DFT results

| Compound | Symmetry | Case | Functional | Remark | Result |
|---|---|---|---|---|---|
| SnRuSr2O6 | I4/m, no. 87 | +0.5% biaxial strain in the (100) plane | BLYP | not the ground state | electronic density of states near the Fermi level (within about 0.2 eV) 0.438 states/eV per atom; spin polarization near the Fermi level -99.53 %; maximum local spin moment 1.359 μB |
| AlGaSb2 | P3m1, no. 156 | - | PBE | - | mean atomic volume 30.0 Å3/atom |
| TlCuF4 | R-3m, no. 166 | - | vdW-DF-cx | - | net magnetic moment μ 0.07 μB/atom |
| Cd3Hg2Se5 | I-4m2 | -2.4% biaxial strain in the (110) plane | PBEsol | - | E(ε) − E(0) 4.535 meV per atom; mean in-plane stress σ∥ (positive = tensile) -1.032 GPa |
| NbTaZr2N4 | P-6m2, no. 187 | +1.5% biaxial strain in the (11-20) plane | PBE | - | electronic density of states near the Fermi level (within about 0.2 eV) 0.383 states/eV per atom; E(ε) − E(0) 8.758 meV per atom; mean in-plane stress σ∥ (positive = tensile) 8.353 GPa |
| Al2GaScN4 | Pm, no. 6 | +1.5% uniaxial strain along [010] | PBEsol | - | d_max from Sc to its first coordination shell 2.129 Å; ⟨ε⊥⟩ -0.441 % |
| V5B2Si | I4/mcm | +2% uniaxial strain along [001] | PBEsol | - | calculated energy band gap 0.00 eV |
| IrRhO4 | Pmn21, no. 31 | +1.5% uniaxial strain along [100] | MACE-MPA-0 (machine-learned potential) | - | mean atomic volume 11.1 Å3/atom |